Crystal & Space group & Method & Formation energy [eV/atom] & measured \\
\hline
NbMoMn3P5 & Pmma & r²SCAN+rVV10 & -0.6 & - \\
MnHf2TaN5 & Cm & r²SCAN & -1.4 & - \\
1T-NbS2 & - & optB86b-vdW & -1.1 & NbS2 (phase not stated): formation enthalpy = -356 kJ/mol (298.15 K) \\
BiCuVO6 & P2_1/m & r²SCAN+rVV10 & -1.4 & - \\
SrN & C2/m & r²SCAN & -0.7 & - \\
LaAgRuO4 & P2_1/c & r²SCAN & -1.7 & - \\
OsNbO4 & P21212 & r²SCAN & -2.0 & - \\
LaYb2N3 & P6_3/mmc & r²SCAN & -1.4 & - \\
BiGeTe3 & R-3 & r²SCAN+rVV10 & -0.2 & - \\
Ru3Ge2 & P4_132 & r²SCAN & 0.3 & - \\
KFePdF6 & I4/mmm & r²SCAN+U & -2.3 & - \\
AgCrVO4 & P-1 & r²SCAN+U & -2.0 & - \\
MnTiIrO6 & Pc & r²SCAN+U & -2.0 & - \\
LaYC2 & Pmn2_1 & GGA-PBEsol & -0.2 & - \\
Sr3Nb2CS4 & P2_1/c & r²SCAN & -1.8 & - \\
Fe5AgSe2 & P4/mmm & r²SCAN+rVV10 & 0.1 & - \\